DFT results

| Formula | Space group | System | Method | Remark | Result |
|---|---|---|---|---|---|
| TiRu₄Ge₃ (1 0 0) surface | #139 | 6.4 Å film | PBEsol | - | electronic density of states near the Fermi level (within about 0.2 eV) 0.696 states/eV per atom |
| L12 VCo₃ (3 1 1) surface | - | 4.2 Å film | r2SCAN | doubtful: this method may have relaxed the cell to another structure than the given one | electronic density of states near the Fermi level (within about 0.2 eV) 0.804 states/eV per atom; spin polarization near EF -49.80 %; largest single-site spin moment (m_max) 2.109 μB |
| SrPtPdO₆ | #149 | - | r2SCAN+rVV10 | - | electronic density of states near the Fermi level (within about 0.2 eV) 1.035 states/eV per atom |
| Nb₅Cr | #65 | - | mBEEF | - | electronic density of states near the Fermi level (within about 0.2 eV) 1.226 states/eV per atom |
| ZrRuIn | - | (010) film, about 12 Å thick ({001} on the underlying tetragonal axes), with Ga for the outermost In | PBEsol | - | electronic density of states near the Fermi level (within about 0.2 eV) 0.820 states/eV per atom |
| MnFe₂PtNi₂ | #99 | - | PBEsol | not the ground state | electronic density of states near the Fermi level (within about 0.2 eV) 0.880 states/eV per atom; spin polarization near EF -33.48 %; VRH shear modulus G 91.88 GPa; Hill-averaged Young's modulus 237.2 GPa; C11 330.7 GPa; C12 57.62 GPa |
| Mg4PdAl | I422 | (100) surface, 6.7 Å film | r2SCAN+rVV10 | doubtful | electronic density of states near the Fermi level (within about 0.2 eV) 0.415 states/eV per atom |
| Pd2Au2Al | I4/mmm | (001) surface, 9.0 Å film | r2SCAN+SOC | - | electronic density of states near the Fermi level (within about 0.2 eV) 0.283 states/eV per atom |
| Y₄Sc₃ (1 0 0) surface | #139 | 8.5 Å film | r2SCAN | - | electronic density of states near the Fermi level (within about 0.2 eV) 1.578 states/eV per atom |
| Hf3TiP4 | P3m1 | - | OFR2 | - | electronic density of states near the Fermi level (within about 0.2 eV) 0.305 states/eV per atom |
| BaSn₂Ge₂ | #139 | - | HSEsol | - | electronic density of states near the Fermi level (within about 0.2 eV) 0.349 states/eV per atom |
| Pt2NiAg | P4/mmm | (110) surface, 5.8 Å film | r2SCAN | - | electronic density of states near the Fermi level (within about 0.2 eV) 0.990 states/eV per atom; spin polarization near EF -48.08 %; largest single-site spin moment (m_max) 1.180 μB |
| Y₂RuF₂ (1 0 0) surface | #139 | 7.0 Å film | vdW-DF-C09 | - | electronic density of states near the Fermi level (within about 0.2 eV) 0.184 states/eV per atom |
| ordered W₀.₈Mo₀.₂ | #87 | - | PBEsol | - | electronic density of states near the Fermi level (within about 0.2 eV) 0.487 states/eV per atom |
| ZrPtSi₂ (0 0 1) surface | #63 | 3.9 Å film | HISS | - | electronic density of states near the Fermi level (within about 0.2 eV) 0.350 states/eV per atom |
| RuPt₄Pd (1 1 0) surface | #123 | 7.7 Å film | PBEsol | - | electronic density of states near the Fermi level (within about 0.2 eV) 1.439 states/eV per atom |
| Mn₂Bi₃ (0001) surface | #167 | 8.7 Å film | PBEsol | - | electronic density of states near the Fermi level (within about 0.2 eV) 0.785 states/eV per atom; spin polarization near EF -8.48 %; largest single-site spin moment (m_max) 3.845 μB |
| YZrAs | I4/mmm | (100) surface, 8.1 Å film | PBEsol | - | electronic density of states near the Fermi level (within about 0.2 eV) 1.054 states/eV per atom |
| PtBiS (0 0 1) surface | #198 | 9.4 Å film | MS-B86bl | - | electronic density of states near the Fermi level (within about 0.2 eV) 0.363 states/eV per atom |
| Li8Pb3 | C2/m | (110) surface, 8.1 Å film | HSE06 | - | electronic density of states near the Fermi level (within about 0.2 eV) 0.359 states/eV per atom |
| IrNiGe2 | Pmc21 | (110) surface, 9.1 Å film | optB86b-vdW | - | electronic density of states near the Fermi level (within about 0.2 eV) 0.486 states/eV per atom |
| Sc3ZnAl2 | P4/mmm | (110) surface, 9.3 Å film | HSE06 | - | electronic density of states near the Fermi level (within about 0.2 eV) 0.467 states/eV per atom |
| Pd₄SiP (1 1 0) surface | #141 | 6.0 Å film | PBEsol | doubtful | electronic density of states near the Fermi level (within about 0.2 eV) 0.483 states/eV per atom |
| CsPtF₆ | - | film, in (112̄0) orientation,, about 8 Å thick (on the ordered crystal's own axes), with Br for the outermost F | HSE06 | - | electronic density of states near the Fermi level (within about 0.2 eV) 0.582 states/eV per atom |
| Pd₈Te (1 0 0) surface | #139 | 8.3 Å film | HISS | - | electronic density of states near the Fermi level (within about 0.2 eV) 0.492 states/eV per atom |
| SrMg₂Ag₄ (1 0 0) surface | #139 | 7.2 Å film | r2SCAN | doubtful | electronic density of states near the Fermi level (within about 0.2 eV) 0.444 states/eV per atom |
| NiSi | - | (001) film, about 8 Å thick, with Pt for the outermost Ni | PBEsol | - | electronic density of states near the Fermi level (within about 0.2 eV) 0.375 states/eV per atom |
| Sc₅In₂Al (1 0 0) surface | #139 | 11.1 Å film | HSE06 | - | electronic density of states near the Fermi level (within about 0.2 eV) 0.832 states/eV per atom |
| FePdP | P4/nmm | (100) surface, 5.4 Å film | PBEsol | - | electronic density of states near the Fermi level (within about 0.2 eV) 0.928 states/eV per atom; spin polarization near EF -34.87 %; largest single-site spin moment (m_max) 1.818 μB |
| Ca₂CuO₂Cl₂ (1 0 0) surface | #139 | 5.7 Å film | HSEsol | - | electronic density of states near the Fermi level (within about 0.2 eV) 0.066 states/eV per atom |
| TaNbSi (1 1 0) surface | #69 | 6.6 Å film | r2SCAN | - | electronic density of states near the Fermi level (within about 0.2 eV) 0.732 states/eV per atom |
| Ba2PdGa2 | - | (001) film, about 11 Å thick (on the ordered crystal's own axes), with Al for the outermost Ga | PBEsol | - | electronic density of states near the Fermi level (within about 0.2 eV) 0.796 states/eV per atom |